DFT results

Q: What does LDA give for Ba$_{8}$Pt$_{3}$S [R$\bar{3}$m, #166] (remark: doubtful: it includes the strain energy of another functional's geometry)?
A: The formation energy is -0.75 eV/atom.

Task: estimate the PBEsol result for a (010)-oriented Pb$_{4}$S$_{3}$Se surface [P2$_{1}$/m, #11] (10.5 Å film).
Answer: ionization energy 4.53 eV